sodium in place of an ruthenium atom in amorphous Ru50Ti50, averaged over the different sites by PBEsol on r2SCAN geometries (remark: not checked against measurements; a learned potential made the glass) -> substitution energy (against bulk Na and bulk Ru) 2.78 eV
amorphous In-Zn oxide (In:Zn = 1:5), O atom (bonded to 2 In and 2 Zn; 3.01 Å from the defect) at an O vacancy holding one H (charge -1; as H on metal; the missing O was bonded to 2 In and 2 Zn; nearest metals Zn at 1.8 Å, In at 2.3 Å, In at 2.4 Å, Zn at 2.7 Å and Zn at 3.6 Å) by DFT (r2SCAN) (remark: such values missed their lab check; a learned potential made the glass; it may ionize in a larger cell; metals trap two of the electrons, and in HSE06 such forms are almost never as stable as charge +1; the sign means little, as η is near 1) -> quadrupole coupling C_Q of ¹⁷O 2.15 MHz, field-gradient asymmetry η 1
adsorbate-free Cu(110) surface, ordered monolayer of the amine C8H19N (R-NH2 → RNH2*, R = octyl), packing density 4.46 molecules/nm², 2 per supercell by BEEF-vdW on rev-vdW-DF2 geometries (remark: not checked against measurements) -> work function of the uncoated surface 4.65 eV
Al2O3 (amorphous, 7.2 surface OH per nm²), C atom (in C2H5Zn; bonded to 2 H, C and Zn) of the adsorbed product of the step O-H* + ZnEt2 → O-ZnEt* + C2H6, surface concentration Γ = 0.90 nm⁻² by HSE06 ΔSCF on r2SCAN+rVV10 geometries (remark: its lab check passed, but had no case like this; one small patch, and a learned potential made the glass; the surface is metastable, as it has a lower form; the product may have lower forms) -> core-level C 1s binding energy (from the vacuum level of the adsorbate-free surface, calibrated to one measured line) 289.41 eV
one scandium atom on an unsupported, defect-free monolayer of InSe, adatom at its adsorption site, supercell with 64 sheet atoms by HSE06+rVV10 on r2SCAN+rVV10 geometries -> highest filled level relative to the vacuum (on the atom's side) -4.91 eV, lowest empty level relative to the vacuum (on the atom's side) -3.98 eV
Si(111), with one OH on each top Si atom, ordered monolayer of the aminosilane C22H49NSi (O-H* + R-SiMe2(NMe2) → O-SiMe2R* + HNMe2, R = octadecyl), 2.61 molecules per nm², 1 per cell by optB88-vdW on rev-vdW-DF2 geometries (remark: this kind of calculation missed its lab check; such changes were mostly too negative) -> change in work function on coating (the step in the vacuum level, with no band bending) -0.19 eV
α-quartz SiO2(10-10) with 7.6 vicinal silanols per nm², etch step (*O)3Si(OH) + H2O(g) + H2O(g) → (*O)2Si(OH)2 + *OH + H2O(g) (H2O breaking the Si-O back bond, with a second H2O as the proton's relay), 1.31 nm² supercell by HSE06-D3(BJ)//r2SCAN+rVV10 with a CCSD(T) cluster correction (remark: not checked against measurements; a better way to the gas may need less) -> desorption energy of the gaseous product 0.72 eV
bare rutile GeO2(110), ordered monolayer of the amine C12H27N (R-NH2 → RNH2*, R = dodecyl), 2.8 molecules per nm², 1 per cell by optB88-vdW on rev-vdW-DF2 geometries (remark: not checked against measurements; sensitive to the slab's thickness) -> reaction energy per molecule (from the uncoated surface and the gas, negative if favourable) -3.16 eV